beta-Si$_3$N$_4$, Au-on-Si substitution, μ$_{tot}$(q = 0) = 1 μB, μ$_{tot}$(q = -1) = 0 μB
functional: HSE06 + one-dimensional multiphonon theory
remark: the spin is unsure; from an extrapolated curve; near or past the s-wave limit, so it only shows fast capture; depends on where the coupling is taken; such values missed their lab check badly, and real capture can be far faster
direct nonradiative multiphonon hole capture cross section at T = 300 K, initial charge state -1: 1.2e-14 cm²
direct nonradiative multiphonon hole capture cross section at T = 150 K, initial charge state -1: 1.6e-14 cm²
direct nonradiative multiphonon hole capture cross section at T = 450 K, initial charge state -1: 1.3e-14 cm²
direct multiphonon hole capture coefficient at 300 K for the defect in charge state -1: 1.4e-07 cm³/s
activation energy of the hole capture cross section near 300 K for charge state -1: 0.00 eV

m-HfO$_2$, N at an interstitial site, μ$_{tot}$(q = +2) = 1 μB, μ$_{tot}$(q = +1) = 0 μB
functional: HISS + one-dimensional multiphonon theory with HSE06 coupling
remark: the host also self-traps holes; such values missed their lab check badly, and real capture can be far faster
direct nonradiative multiphonon hole capture cross section at T = 300 K, initial charge state +1: 1.5e-17 cm²

InGaZnO$_4$ (indium gallium zinc oxide) (space group No. 10), oxygen–zinc divacancy (V$_{\mathrm{O}}$–V$_{\mathrm{Zn}}$), cation-ordered cell, O site with 2 Ga + 2 Zn neighbours and average bond length 1.99 Å, M = 1 μB at charge +1, M = 0 μB at charge 0
functional: r²SCAN + one-dimensional multiphonon theory with HSE06 coupling
remark: one charge is never the lowest (negative U); other routes probably dominate; depends on where the coupling is taken; such values missed their lab check badly, and real capture can be far faster
electron capture cross-section σ$_n$ at 300 K via direct multiphonon emission, defect charge q = +1 before capture: 4.2e-22 cm²

ZB GaAs, Ti-on-Ga substitution, μ$_{tot}$(q = 0) = 1 μB, μ$_{tot}$(q = -1) = 2 μB
functional: HSE06 + one-dimensional multiphonon theory
remark: such values missed their lab check badly, and real capture can be far faster
electron capture cross-section σ$_n$ at 300 K via direct multiphonon emission, defect charge q = 0 before capture: 4.9e-18 cm²
electron capture cross-section σ$_n$ at 150 K via direct multiphonon emission, defect charge q = 0 before capture: 3.7e-18 cm²
electron capture cross-section σ$_n$ at 450 K via direct multiphonon emission, defect charge q = 0 before capture: 5.2e-18 cm²
electron trapping coefficient at 300 K via direct multiphonon emission, trap charge state 0 prior to capture: 2.3e-10 cm³/s
thermal activation energy of σ$_n$ near 300 K, electron capture at q = 0: 0.01 eV

C (space group No. 227), Hf substitutional, μ$_{tot}$(q = 0) = 0 μB, μ$_{tot}$(q = -1) = 1 μB
functional: DD-r²SCAN + one-dimensional multiphonon theory with HSE06 coupling
remark: the carrier changes its orbital on the way; from an extrapolated curve; such values missed their lab check badly, and real capture can be far faster
electron capture cross-section σ$_n$ at 300 K via direct multiphonon emission, defect charge q = 0 before capture: 1.6e-15 cm²

diamond cubic Si (space group Fd-3m), interstitial Hf, net spin 2 μB at charge +2 and 3 μB at charge +1
functional: DD-r²SCAN + one-dimensional multiphonon theory with HSE06 coupling
remark: the spin is unsure; from an extrapolated curve; other routes probably dominate; such values missed their lab check badly, and real capture can be far faster
direct nonradiative multiphonon hole capture cross section at T = 300 K, initial charge state +1: 5.3e-19 cm²

monoclinic Ga$_2$O$_3$, Te-on-O substitution, oxygen site having 3 gallium neighbours, mean distance 1.91 Å, excess of spin-up over spin-down worth 0 μB at charge +4 and 1 μB at charge +3
functional: r²SCAN + one-dimensional multiphonon theory with HSE06 coupling
remark: the same atoms are lower as another defect; a lower electronic state was found; one charge is never the lowest (negative U); one vibration describes it poorly; from an extrapolated curve; such values missed their lab check badly, and real capture can be far faster
electron capture cross-section σ$_n$ at 300 K via direct multiphonon emission, defect charge q = +4 before capture: 6.7e-14 cm²

monoclinic ZrO2 (space group P21/c), Rh on Zr's site, net spin 0 μB at charge -1 and 1 μB at charge -2
functional: r²SCAN + one-dimensional multiphonon theory with HSE06 coupling
remark: one charge is never the lowest (negative U); the carrier changes its orbital on the way; the host also self-traps holes; other routes probably dominate; such values missed their lab check badly, and real capture can be far faster
direct nonradiative multiphonon hole capture cross section at T = 300 K, initial charge state -2: 3.4e-24 cm²

CuAu-I ordered InGaAs2 (space group P-4m2), Ir on Ga's site, net spin 1 μB at charge +1 and 2 μB at charge 0
functional: HSE06 + one-dimensional multiphonon theory
remark: the spin is unsure; other routes probably dominate; such values missed their lab check badly, and real capture can be far faster
electron capture cross-section σ$_n$ at 300 K via direct multiphonon emission, defect charge q = +1 before capture: 2.7e-21 cm²
electron capture cross-section σ$_n$ at 150 K via direct multiphonon emission, defect charge q = +1 before capture: 4.5e-21 cm²
electron capture cross-section σ$_n$ at 450 K via direct multiphonon emission, defect charge q = +1 before capture: 1.8e-21 cm²
electron trapping coefficient at 300 K via direct multiphonon emission, trap charge state +1 prior to capture: 1.6e-13 cm³/s
thermal activation energy of σ$_n$ near 300 K, electron capture at q = +1: -0.02 eV

α-Al$_2$O$_3$ (space group No. 167), Al vacancy, μ$_{tot}$(q = 0) = 3 μB, μ$_{tot}$(q = -1) = 2 μB
functional: HISS + one-dimensional multiphonon theory with HSE06 coupling
remark: the spin is unsure; the carrier changes its orbital on the way; from an extrapolated curve; other routes probably dominate; such values missed their lab check badly, and real capture can be far faster
direct nonradiative multiphonon hole capture cross section at T = 300 K, initial charge state -1: 2.7e-16 cm²

HfZrO$_4$ (hafnium zirconium oxide) (space group No. 7), Mn-on-Hf substitution, μ$_{tot}$(q = -1) = 4 μB, μ$_{tot}$(q = -2) = 5 μB
functional: HISS + one-dimensional multiphonon theory with HSE06 coupling
remark: the host also self-traps holes; from an extrapolated curve; other routes probably dominate; depends on where the coupling is taken; such values missed their lab check badly, and real capture can be far faster
direct nonradiative multiphonon hole capture cross section at T = 300 K, initial charge state -2: 6.8e-19 cm²

wurtzite GaN, Ni-on-Ga substitution, μ$_{tot}$(q = 0) = 3 μB, μ$_{tot}$(q = -1) = 2 μB
functional: r²SCAN + one-dimensional multiphonon theory with HSE06 coupling
remark: from an extrapolated curve; such values missed their lab check badly, and real capture can be far faster
electron capture cross-section σ$_n$ at 300 K via direct multiphonon emission, defect charge q = 0 before capture: 1.2e-17 cm²

HfSiO4 (space group I41/amd), vacancy of Si, net spin 1 μB at charge -3 and 0 μB at charge -4, in a metastable form at charge -4
functional: HISS + one-dimensional multiphonon theory with HSE06 coupling
remark: one charge is never the lowest (negative U); from an extrapolated curve; other routes probably dominate; depends on where the coupling is taken; such values missed their lab check badly, and real capture can be far faster
direct nonradiative multiphonon hole capture cross section at T = 300 K, initial charge state -4: 1.3e-22 cm²

4H-SiC (space group P63mc), interstitial Si, net spin 1 μB at charge +3 and 0 μB at charge +2
functional: r²SCAN + one-dimensional multiphonon theory with HSE06 coupling
remark: one charge is never the lowest (negative U); other routes probably dominate; the repulsion is overstated; such values missed their lab check badly, and real capture can be far faster
direct nonradiative multiphonon hole capture cross section at T = 300 K, initial charge state +2: 5.9e-23 cm²

quartz (SiO$_2$) (space group No. 154), F-on-O substitution, spin magnetic moments of 1 and 0 μB in charge states 0 and -1, respectively, metastable in charge state 0
functional: r²SCAN + one-dimensional multiphonon theory with HSE06 coupling
remark: one charge is never the lowest (negative U); it has rearranged away from the named sites; one vibration describes it poorly; other routes probably dominate; such values missed their lab check badly, and real capture can be far faster
direct nonradiative multiphonon hole capture cross section at T = 300 K, initial charge state -1: 4.1e-16 cm²